Calculated properties

Q: What does r2SCAN+rVV10 give for a shorted metal-ferroelectric-metal structure of Pca2_1 Hf0.5Zr0.5O2(001) with Ta-terminated TaN(111) as top and bottom electrodes (8 cation planes thick, ordered alloy, rock-salt TaN strained to fit the film, abrupt single-domain model, polarization counted from cubic fluorite, polarized from bottom to top, with one O moved from the film's outermost layer into the electrode at the top interface, one per 79 Å², neutral cell, planes counted from the interface that the polarization points away from) (remark: not checked against measurements; an electrode reconstructed; the vacancy moved or changed its form; the defect is spread over several sites)?
A: The polar cation–anion off-centring along the film normal in cation layer 2 is 0.30 Å, the polar cation–anion off-centring along the film normal in cation layer 3 is 0.31 Å, the polar cation–anion off-centring along the film normal in cation layer 4 is 0.31 Å, the polar cation–anion off-centring along the film normal in cation layer 5 is 0.32 Å, the polar cation–anion off-centring along the film normal in cation layer 6 is 0.32 Å and the polar cation–anion off-centring along the film normal in cation layer 7 is 0.32 Å.

Task: estimate the r2SCAN+rVV10 result for a shorted capacitor of polar (Pca21) Hf0.5Zr0.5O2 (001) between RuAl(110) electrodes (8 cation planes thick, ordered alloy, CsCl-type RuAl strained to fit the film, abrupt single-domain model, polarization counted from cubic fluorite, polarized from bottom to top, with one O vacancy in the outermost layer at the bottom interface, one per 79 Å², neutral cell, planes counted from the interface that the polarization points away from) (remark: not checked against measurements).
Answer: polar cation–anion off-centring along the film normal in cation layer 2 0.28 Å, polar cation–anion off-centring along the film normal in cation layer 3 0.29 Å, polar cation–anion off-centring along the film normal in cation layer 4 0.29 Å, polar cation–anion off-centring along the film normal in cation layer 5 0.30 Å, polar cation–anion off-centring along the film normal in cation layer 6 0.30 Å and polar cation–anion off-centring along the film normal in cation layer 7 0.31 Å

Q: What does r2SCAN+rVV10 give for polar o-phase (Pca21) Hf0.5Zr0.5O2(001) with RhAl(110) top and bottom contacts shorted together (8 cation planes thick, ordered alloy, CsCl-type RhAl strained to fit the film, abrupt single-domain model, polarization counted from cubic fluorite, polarized from bottom to top, with one O vacancy in the outermost layer at the top interface, one per 79 Å², neutral cell, planes counted from the interface that the polarization points away from) (remark: not checked against measurements)?
A: The polar cation–anion off-centring along the film normal in cation layer 2 is 0.30 Å, the polar cation–anion off-centring along the film normal in cation layer 3 is 0.31 Å, the polar cation–anion off-centring along the film normal in cation layer 4 is 0.31 Å, the polar cation–anion off-centring along the film normal in cation layer 5 is 0.32 Å, the polar cation–anion off-centring along the film normal in cation layer 6 is 0.32 Å and the polar cation–anion off-centring along the film normal in cation layer 7 is 0.33 Å.

Task: estimate the r2SCAN+rVV10 result for polar o-phase (Pca21) Hf0.5Zr0.5O2(001) with CoSi2(110) top and bottom contacts shorted together (8 cation planes thick, ordered alloy, fluorite-type CoSi2 strained to fit the film, abrupt single-domain model, polarization counted from cubic fluorite, planes counted from the interface that the polarization points away from) (remark: not checked against measurements).
Answer: polar cation–anion off-centring along the film normal in cation layer 2 0.31 Å, polar cation–anion off-centring along the film normal in cation layer 3 0.31 Å, polar cation–anion off-centring along the film normal in cation layer 4 0.32 Å, polar cation–anion off-centring along the film normal in cation layer 5 0.33 Å, polar cation–anion off-centring along the film normal in cation layer 6 0.33 Å and polar cation–anion off-centring along the film normal in cation layer 7 0.32 Å

Q: What does r2SCAN+rVV10 give for an MFM capacitor at V = 0 (film: Pca21 Hf0.5Zr0.5O2 (001), both electrodes: Pd (111)) (thickness: 8 cation planes, alloy: ordered, electrodes: fcc Pd strained to the film, model: abrupt single-domain, P reference: cubic fluorite, plane numbering: along P) (remark: not checked against measurements; the electrode is strained by up to 5.4%)?
A: The polar cation–anion off-centring along the film normal in cation layer 2 is 0.31 Å, the polar cation–anion off-centring along the film normal in cation layer 3 is 0.32 Å, the polar cation–anion off-centring along the film normal in cation layer 4 is 0.32 Å, the polar cation–anion off-centring along the film normal in cation layer 5 is 0.32 Å, the polar cation–anion off-centring along the film normal in cation layer 6 is 0.33 Å and the polar cation–anion off-centring along the film normal in cation layer 7 is 0.35 Å.

Q: What does r2SCAN+rVV10 give for an MFM capacitor at V = 0 (film: Pca21 Hf0.5Zr0.5O2 (001), both electrodes: W (110)) (8 cation planes thick, ordered alloy, bcc W strained to fit the film, abrupt single-domain model, polarization counted from cubic fluorite, with Ti in place of all the outermost cations at its top interface, polarized toward the top interface, planes counted from the interface that the polarization points away from) (remark: not checked against measurements)?
A: The polar cation–anion off-centring along the film normal in cation layer 2 is 0.30 Å, the polar cation–anion off-centring along the film normal in cation layer 3 is 0.31 Å, the polar cation–anion off-centring along the film normal in cation layer 4 is 0.31 Å, the polar cation–anion off-centring along the film normal in cation layer 5 is 0.32 Å, the polar cation–anion off-centring along the film normal in cation layer 6 is 0.33 Å and the polar cation–anion off-centring along the film normal in cation layer 7 is 0.33 Å.

Task: estimate the r2SCAN+rVV10 result for a shorted capacitor of polar (Pca21) HfO2 (001) between RuAl(110) electrodes (8 cation planes thick, CsCl-type RuAl strained to fit the film, abrupt single-domain model, polarization counted from cubic fluorite, planes counted from the interface that the polarization points away from) (remark: not checked against measurements).
Answer: polar cation–anion off-centring along the film normal in cation layer 2 0.30 Å, polar cation–anion off-centring along the film normal in cation layer 3 0.31 Å, polar cation–anion off-centring along the film normal in cation layer 4 0.31 Å, polar cation–anion off-centring along the film normal in cation layer 5 0.32 Å, polar cation–anion off-centring along the film normal in cation layer 6 0.32 Å and polar cation–anion off-centring along the film normal in cation layer 7 0.33 Å

Task: estimate the r2SCAN+rVV10 result for a shorted metal-ferroelectric-metal structure of Pca2_1 Hf0.5Zr0.5O2(001) with Ta-terminated TaC(111) as top and bottom electrodes (8 cation planes thick, ordered alloy, rock-salt TaC strained to fit the film, abrupt single-domain model, polarization counted from cubic fluorite, planes counted from the interface that the polarization points away from) (remark: not checked against measurements).
Answer: polar cation–anion off-centring along the film normal in cation layer 2 0.30 Å, polar cation–anion off-centring along the film normal in cation layer 3 0.31 Å, polar cation–anion off-centring along the film normal in cation layer 4 0.32 Å, polar cation–anion off-centring along the film normal in cation layer 5 0.32 Å, polar cation–anion off-centring along the film normal in cation layer 6 0.33 Å and polar cation–anion off-centring along the film normal in cation layer 7 0.32 Å